Calculated properties

formula & symmetry & case & method & result \\
\hline
SrSbP & P4/nmm & - & SevenNet-l3i5 (machine-learned potential) & compression modulus 48 GPa \\
In2CO & P4/mmm & +1% biaxial strain in the (001) plane & PBE+D4 & electronic density of states near the Fermi level (within about 0.2 eV) 0.160 states/eV per atom; average electron speed at the Fermi level 7.620 10⁵ m/s \\